DFT results

Within PBEsol+DMFT at 600 K, paramagnetic, galaxite (MnAl2O4) (double counting: following, kelvin: 600) is found to have a PM-phase electronic gap within DMFT of 5.0 eV, a largest dynamically screened local magnetic moment along a single axis in the paramagnetic phase (DMFT) of 4.8 μB and a highest DMFT-calculated instantaneous local moment along the quantization axis of 4.85 μB.
magnesium manganese oxide (Mg3MnO4) in Pm-3m (double counting: following, kelvin: 600) was studied in PBEsol+DMFT at 600 K, paramagnetic, where its PM-phase electronic gap within DMFT equals 3.3 eV, its largest dynamically screened local magnetic moment along a single axis in the paramagnetic phase (DMFT) equals 4.8 μB and its highest DMFT-calculated instantaneous local moment along the quantization axis equals 4.82 μB.
potassium titanium telluride (K6TiTe4) in P6_3mc (double counting: following, kelvin: 600) was studied in PBEsol+DMFT at 600 K, paramagnetic, where its PM-phase electronic gap within DMFT equals 0.9 eV, its largest dynamically screened local magnetic moment along a single axis in the paramagnetic phase (DMFT) equals 2.0 μB and its highest DMFT-calculated instantaneous local moment along the quantization axis equals 2.15 μB.
Within PBEsol+DMFT at 600 K, paramagnetic, manganese titanium bromide (MnTiBr4) in P-3m1 (double counting: following, kelvin: 600) is found to have a PM-phase electronic gap within DMFT of 1.3 eV, a largest dynamically screened local magnetic moment along a single axis in the paramagnetic phase (DMFT) of 4.9 μB and a highest DMFT-calculated instantaneous local moment along the quantization axis of 4.88 μB.
iron titanium oxide (FeTi2O6) in P4_2/mnm (double counting: following, kelvin: 600) was studied in PBEsol+DMFT at 600 K, paramagnetic, where its PM-phase electronic gap within DMFT equals 0.8 eV, its largest dynamically screened local magnetic moment along a single axis in the paramagnetic phase (DMFT) equals 3.8 μB and its highest DMFT-calculated instantaneous local moment along the quantization axis equals 3.94 μB.
K3Ba3VAs4 in P63mc (double counting: following, kelvin: 600) was studied in PBEsol+DMFT at 600 K, paramagnetic, where its PM-phase electronic gap within DMFT equals 0.0 eV, its largest dynamically screened local magnetic moment along a single axis in the paramagnetic phase (DMFT) equals 2.3 μB and its highest DMFT-calculated instantaneous local moment along the quantization axis equals 2.66 μB.
Within PBEsol+DMFT at 600 K, paramagnetic, potassium manganese chloride (K2MnCl5) in Pnma (double counting: following, kelvin: 600) is found to have a PM-phase electronic gap within DMFT of 0.8 eV, a largest dynamically screened local magnetic moment along a single axis in the paramagnetic phase (DMFT) of 4.1 μB and a highest DMFT-calculated instantaneous local moment along the quantization axis of 4.17 μB.
Within PBEsol+DMFT at 600 K, paramagnetic, Mn4B6O13 in I-43m (double counting: following, kelvin: 600) is found to have a PM-phase electronic gap within DMFT of 4.8 eV, a largest dynamically screened local magnetic moment along a single axis in the paramagnetic phase (DMFT) of 4.8 μB and a highest DMFT-calculated instantaneous local moment along the quantization axis of 4.86 μB.
Cr2TeO5 in P2_1/m (double counting: following, kelvin: 600) was studied in PBEsol+DMFT at 600 K, paramagnetic, where its PM-phase electronic gap within DMFT equals 2.4 eV, its largest dynamically screened local magnetic moment along a single axis in the paramagnetic phase (DMFT) equals 2.9 μB and its highest DMFT-calculated instantaneous local moment along the quantization axis equals 3.07 μB.
MnCrO4 in Cmcm (double counting: following, kelvin: 600) was studied in PBEsol+DMFT at 600 K, paramagnetic, where its PM-phase electronic gap within DMFT equals 1.5 eV, its largest dynamically screened local magnetic moment along a single axis in the paramagnetic phase (DMFT) equals 4.7 μB and its highest DMFT-calculated instantaneous local moment along the quantization axis equals 4.75 μB.
Ni2SeBr2 in P-3m1 (double counting: following, kelvin: 600) was studied in PBEsol+DMFT at 600 K, paramagnetic, where its PM-phase electronic gap within DMFT equals 2.7 eV, its largest dynamically screened local magnetic moment along a single axis in the paramagnetic phase (DMFT) equals 1.8 μB and its highest DMFT-calculated instantaneous local moment along the quantization axis equals 1.86 μB.
Within PBEsol+DMFT at 600 K, paramagnetic, lead manganese oxide (PbMn2O3) in C2/c (double counting: following, kelvin: 600) is found to have a PM-phase electronic gap within DMFT of 3.0 eV, a largest dynamically screened local magnetic moment along a single axis in the paramagnetic phase (DMFT) of 4.8 μB and a highest DMFT-calculated instantaneous local moment along the quantization axis of 4.83 μB.
lanthanum nickel rhodium oxide (La2NiRhO6) in P2_1/c (double counting: following, kelvin: 600) was studied in PBEsol+DMFT at 600 K, paramagnetic, where its PM-phase electronic gap within DMFT equals 0.4 eV, its largest dynamically screened local magnetic moment along a single axis in the paramagnetic phase (DMFT) equals 1.8 μB and its highest DMFT-calculated instantaneous local moment along the quantization axis equals 1.86 μB.
Within PBEsol+DMFT at 600 K, paramagnetic, iron oxide (Fe3O4) in Imma (double counting: following, kelvin: 600) is found to have a PM-phase electronic gap within DMFT of 3.5 eV and a largest dynamically screened local magnetic moment along a single axis in the paramagnetic phase (DMFT) of 4.8 μB.
Within PBEsol+DMFT at 600 K, paramagnetic, BaCrCl4 in I4/mcm (double counting: following, kelvin: 600) is found to have a PM-phase electronic gap within DMFT of 2.7 eV, a largest dynamically screened local magnetic moment along a single axis in the paramagnetic phase (DMFT) of 4.0 μB and a highest DMFT-calculated instantaneous local moment along the quantization axis of 4.03 μB.
Within PBEsol+DMFT at 600 K, paramagnetic, calcium manganese oxide (Ca4MnO5) in C2/m (double counting: following, kelvin: 600) is found to have a PM-phase electronic gap within DMFT of 4.6 eV, a largest dynamically screened local magnetic moment along a single axis in the paramagnetic phase (DMFT) of 4.9 μB and a highest DMFT-calculated instantaneous local moment along the quantization axis of 4.88 μB.
beryllium manganese fluoride (BeMnF4) in Cmcm (double counting: following, kelvin: 600) was studied in PBEsol+DMFT at 600 K, paramagnetic, where its PM-phase electronic gap within DMFT equals 7.4 eV, its largest dynamically screened local magnetic moment along a single axis in the paramagnetic phase (DMFT) equals 4.9 μB and its highest DMFT-calculated instantaneous local moment along the quantization axis equals 4.93 μB.
Within PBEsol+DMFT at 600 K, paramagnetic, chromium bromide (CrBr2) in C2/m (double counting: following, kelvin: 600) is found to have a PM-phase electronic gap within DMFT of 1.1 eV, a largest dynamically screened local magnetic moment along a single axis in the paramagnetic phase (DMFT) of 4.0 μB and a highest DMFT-calculated instantaneous local moment along the quantization axis of 4.05 μB.
Within PBEsol+DMFT at 600 K, paramagnetic, dolomite-type LuCr(BO3)2 (double counting: following, kelvin: 600) is found to have a PM-phase electronic gap within DMFT of 2.9 eV, a largest dynamically screened local magnetic moment along a single axis in the paramagnetic phase (DMFT) of 3.0 μB and a highest DMFT-calculated instantaneous local moment along the quantization axis of 3.09 μB.
lithium manganese chloride (Li2MnCl4) in Fd-3m (double counting: following, kelvin: 600) was studied in PBEsol+DMFT at 600 K, paramagnetic, where its PM-phase electronic gap within DMFT equals 5.8 eV, its largest dynamically screened local magnetic moment along a single axis in the paramagnetic phase (DMFT) equals 4.8 μB and its highest DMFT-calculated instantaneous local moment along the quantization axis equals 4.86 μB.
Within PBEsol+DMFT at 600 K, paramagnetic, cesium vanadium chloride (CsVCl3) in P6_3/mmc (double counting: following, kelvin: 600) is found to have a PM-phase electronic gap within DMFT of 2.6 eV, a largest dynamically screened local magnetic moment along a single axis in the paramagnetic phase (DMFT) of 2.9 μB and a highest DMFT-calculated instantaneous local moment along the quantization axis of 3.01 μB.
manganese hafnium oxide (MnHfO3) in R-3 (double counting: following, kelvin: 600) was studied in PBEsol+DMFT at 600 K, paramagnetic, where its PM-phase electronic gap within DMFT equals 4.7 eV, its largest dynamically screened local magnetic moment along a single axis in the paramagnetic phase (DMFT) equals 4.9 μB and its highest DMFT-calculated instantaneous local moment along the quantization axis equals 4.87 μB.
Within PBEsol+DMFT at 600 K, paramagnetic, strontium lead manganese oxide (SrPbMnO4) in P4/mbm (double counting: following, kelvin: 600) is found to have a PM-phase electronic gap within DMFT of 0.6 eV, a largest dynamically screened local magnetic moment along a single axis in the paramagnetic phase (DMFT) of 3.0 μB and a highest DMFT-calculated instantaneous local moment along the quantization axis of 3.17 μB.
Within PBEsol+DMFT at 600 K, paramagnetic, potassium nickel oxide (KNiO2) in C2/m (double counting: following, kelvin: 600) is found to have a PM-phase electronic gap within DMFT of 1.5 eV, a largest dynamically screened local magnetic moment along a single axis in the paramagnetic phase (DMFT) of 1.1 μB and a highest DMFT-calculated instantaneous local moment along the quantization axis of 1.35 μB.